Simulation summary

silicon in Fd-3m, periodically ordered alloy containing 1 As_Si per 16 Si lattice sites, Si15As (F-43m), uncharged cell
functional: r2SCAN
remark: good to about 1 Å³
misfit volume per As solute atom with respect to the pure host: 0.8 Å³